DFT results

Crystal  Space group  Case  Theory  Result
TiAu₂  I4/mmm, tetragonal  Ag at the Au position (AgAu), 1 in 18  PBEsol+DMFT  largest lasting moment of a d shell in the paramagnet 0.423 μB; largest instantaneous moment of a d shell 1.692 μB
SrCa₂Mg₉  R3̄m, rhombohedral  neutral antisite Sr on the Mg sublattice (SrMg) (site 2 of 3), 48-atom cell  WC  density of states within about 0.4 eV of the Fermi level 0.624 states/eV per atom
ruthenium monoboride  P6̄m2, hexagonal  Ag at the Ru position (AgRu), 1 in 18  HSEsol  density of states within about 0.4 eV of the Fermi level 0.247 states/eV per atom
Hf₂MnRh  Fm3̄m, cubic  -  r2SCAN meta-GGA  density of states within about 0.2 eV of the Fermi level 0.345 states/eV per atom; mean Fermi velocity 3.310 10⁵ m/s